formula & space group & system & theory & remark & result \\
\hline
AlMn$_{2}$Si & #123 & (110)-oriented surface, 8.1 Å thick film & HSE06 & - & DOS near E$_{F}$ (about ±0.2 eV) 0.426 states/eV per atom; spin polarisation near the Fermi level -44.75 %; maximum spin magnetic moment on a single atom 3.770 μB \\
CrCu8 & I4/mmm & - & OFR2 & - & DOS near E$_{F}$ (about ±0.2 eV) 0.370 states/eV per atom; spin polarisation near the Fermi level -4.09 %; maximum spin magnetic moment on a single atom 3.474 μB \\
BiAuPtBaSb & #11 & (100)-oriented surface, 9.8 Å thick film & HSE06 & - & DOS near E$_{F}$ (about ±0.2 eV) 0.326 states/eV per atom \\
LaMg$_{8}$ & - & slab cut parallel to the (110) plane, parent-cubic {100} orientation, thickness of about 14 Å, with replacement of the outermost magnesium by calcium & PBEsol & - & DOS near E$_{F}$ (about ±0.2 eV) 0.823 states/eV per atom \\
In$_{2}$Pd$_{2}$Sc & #164 & (0001)-oriented surface, 10.9 Å thick film & HSE06 & - & DOS near E$_{F}$ (about ±0.2 eV) 0.240 states/eV per atom \\
Ag4Cu & C2/c & (110) surface, 8.7 Å film & vdW-DF & doubtful & DOS near E$_{F}$ (about ±0.2 eV) 0.319 states/eV per atom \\
Au$_{3}$Pd$_{3}$Sc & #148 & (0001)-oriented surface, 9.3 Å thick film & LDA & - & DOS near E$_{F}$ (about ±0.2 eV) 0.443 states/eV per atom \\
CoPdAu2Sn4 & C2/m & (010) surface, 10.3 Å film & HSE06 & - & DOS near E$_{F}$ (about ±0.2 eV) 0.398 states/eV per atom \\
CrTa$_{8}$ & #139 & (110)-oriented surface, 6.9 Å thick film & r2SCAN+rVV10 & - & DOS near E$_{F}$ (about ±0.2 eV) 1.242 states/eV per atom \\
YbPb & P4/mmm & (101) surface, 13.8 Å film & PBEsol & - & DOS near E$_{F}$ (about ±0.2 eV) 1.637 states/eV per atom \\
Cu$_{3}$AuPd$_{2}$ & #123 & (110)-oriented surface, 4.3 Å thick film & HSE12s & - & DOS near E$_{F}$ (about ±0.2 eV) 0.193 states/eV per atom \\
BiTaTi$_{2}$ & #123 & (110)-oriented surface, 4.9 Å thick film & HSE06 & - & DOS near E$_{F}$ (about ±0.2 eV) 0.791 states/eV per atom \\
Nb5Mn4Ru & P4/mmm & (110) surface, 6.5 Å film & PBEsol & - & DOS near E$_{F}$ (about ±0.2 eV) 0.966 states/eV per atom; spin polarisation near the Fermi level -36.02 %; maximum spin magnetic moment on a single atom 1.792 μB \\
MoV$_{10}$ & #12 & (100)-oriented surface, 10.6 Å thick film & PBEsol & - & DOS near E$_{F}$ (about ±0.2 eV) 1.387 states/eV per atom \\
FeScSi & - & slab cut parallel to the (100) plane, ≈10-Å-thick layer with the outermost Fe substituted by Ni, indices in the ordered crystal's lattice basis & r2SCAN & - & DOS near E$_{F}$ (about ±0.2 eV) 0.340 states/eV per atom; spin polarisation near the Fermi level -25.05 %; maximum spin magnetic moment on a single atom 1.229 μB \\
Au$_{2}$Pd$_{2}$V & #139 & (110)-oriented surface, 7.8 Å thick film & LDA & - & DOS near E$_{F}$ (about ±0.2 eV) 0.745 states/eV per atom \\
9R Li & R-3m & (0001) surface, 14.9 Å film & TASK & - & DOS near E$_{F}$ (about ±0.2 eV) 0.450 states/eV per atom \\
CuIrSrO$_{5}$ & #15 & (010)-oriented surface, 9.4 Å thick film & r2SCAN & - & DOS near E$_{F}$ (about ±0.2 eV) 0.385 states/eV per atom; spin polarisation near the Fermi level 60.23 %; maximum spin magnetic moment on a single atom 0.655 μB \\
Ti2WCu4Al & P21/m & (100) surface, 11.6 Å film & OFR2 & - & DOS near E$_{F}$ (about ±0.2 eV) 0.894 states/eV per atom \\
TiNi & #62 & - & PBEsol & - & DOS near E$_{F}$ (about ±0.2 eV) 0.947 states/eV per atom \\
RhSr$_{2}$ & #225 & (110)-oriented surface, 10.2 Å thick film & PBEsol & - & DOS near E$_{F}$ (about ±0.2 eV) 0.867 states/eV per atom \\
TiPo & #194 & (10$\bar{1}$0)-oriented surface, 9.7 Å thick film & HSE06 & - & DOS near E$_{F}$ (about ±0.2 eV) 0.495 states/eV per atom \\
In$_{3}$Ti$_{2}$Hf$_{3}$ & #193 & (10$\bar{1}$0)-oriented surface, 14.2 Å thick film & HSE06 & - & DOS near E$_{F}$ (about ±0.2 eV) 0.892 states/eV per atom \\
diyttrium carbide electride & - & (10$\bar{1}$1)-oriented surface, 15.2 Å thick film & optB86b-vdW & - & DOS near E$_{F}$ (about ±0.2 eV) 0.952 states/eV per atom \\
PtIr$_{3}$ & #123 & - & SG4 & - & DOS near E$_{F}$ (about ±0.2 eV) 1.043 states/eV per atom; mean Fermi velocity ⟨v$_{F}$⟩ 4.989 10⁵ m/s \\
MoWGe$_{4}$ & #123 & (110)-oriented surface, 11.7 Å thick film & LDA & - & DOS near E$_{F}$ (about ±0.2 eV) 0.649 states/eV per atom \\
SnZr$_{2}$La & #63 & - & TM & - & DOS near E$_{F}$ (about ±0.2 eV) 1.178 states/eV per atom \\
Cu$_{3}$Ni & #139 & (100)-oriented surface, 3.6 Å thick film & r2SCAN & - & DOS near E$_{F}$ (about ±0.2 eV) 0.724 states/eV per atom \\
Y4Zn3Sn & R-3m & (10-10) surface, 5.8 Å film & HSEsol & - & DOS near E$_{F}$ (about ±0.2 eV) 0.714 states/eV per atom \\
AlRhRuTi & #216 & (110)-oriented surface, 4.3 Å thick film & optB88-vdW & - & DOS near E$_{F}$ (about ±0.2 eV) 0.716 states/eV per atom \\
Cu$_{2}$IrMg$_{4}$ & - & slab cut parallel to the (0001) plane, film thickness ~14 Å, plane indexed on the ordered lattice & v2-sregTM & - & DOS near E$_{F}$ (about ±0.2 eV) 0.556 states/eV per atom \\
Mg2Ru2Sn & P4/mbm & (100) surface, 6.6 Å film & r2SCAN+SOC & - & DOS near E$_{F}$ (about ±0.2 eV) 0.828 states/eV per atom \\